First-principles data

low-density non-crystalline InGaZnO₄ (mass density 5.24 g/cm³), In atom (bonded to 5 O; 3.00 Å from the defect) at an O vacancy holding two H (charge 0; as two H on metals; the missing O was bonded to 2 Ga and 1 Zn; nearest metals Zn at 1.7 Å, Ga at 2.0 Å, Ga at 2.7 Å, Zn at 2.8 Å and Zn at 3.5 Å) | LAK on r2SCAN geometries (remark: such values missed their lab check, which had only other elements; a learned potential made the glass; includes a lasting rearrangement of the glass) | quadrupole coupling C_Q of ¹¹⁵In 227 MHz